Computed values

compound; symmetry; case; method; remark; result
amorphous Al2SiO5 with one added Co atom; -; charge state -1, EF at midgap, averaged over the lowest-energy site of each cell; DD-PBE0 on r2SCAN geometries; "not checked against measurements; a learned potential made the glass"; solution energy with a gas-phase Co atom as reference 0.81 eV
titanium monosilicide; #62; substitutional silver impurity at the titanium site (AgTi); RPBE on r2SCAN geometries; not checked against measurements; solution energy of Ag relative to bulk Ag and bulk Ti 3.25 eV
an extra W atom in amorphous Zr2Al2O7; -; charge 0, mean over cells' lowest sites; r2SCAN+rVV10 on r2SCAN geometries; "not checked against measurements; a learned potential made the glass; an electronic state is unsure"; "incorporation energy with respect to bulk W 4.25 eV; solution energy with a gas-phase W atom as reference -4.10 eV"
Pd2Si; P-62m; Os on Pd's site, the lowest of the inequivalent sites; optB86b-vdW on r2SCAN geometries; not checked against measurements; solution energy of Os relative to bulk Os and bulk Pd 1.55 eV
PtAl2; Fm-3m; interstitial C, most stable site, C taken from CH4 with release of H2; r2SCAN+rVV10 on rescaled r2SCAN geometries; "not checked against measurements; the lowest interstitial has a host atom off its site, which may take a high barrier to reach; in the undisturbed crystal it would dissolve less, bind to vacancies more strongly and perhaps move faster"; "solution energy E_sol excluding zero-point energy 3.39 eV; heat of solution with the ZPE correction calculated in r2SCAN 2.80 eV"
rhodium silicide; #62; substitutional titanium impurity at the silicon site (TiSi); PBEsol on r2SCAN geometries; not checked against measurements; solution energy of Ti relative to bulk Ti and bulk Si 1.25 eV
gold; #225; substitutional titanium (TiAu); DFT-r2SCAN; not checked against measurements; E_sol(Ti) vs. bulk Ti -1.05 eV
an extra Ru atom in amorphous MgAl2O4; -; charge +4, Fermi level at mid-gap, mean over cells' lowest sites; PBEsol on r2SCAN geometries; "not checked against measurements; a learned potential made the glass"; "incorporation energy with respect to bulk Ru 6.56 eV; solution energy with a gas-phase Ru atom as reference -1.21 eV"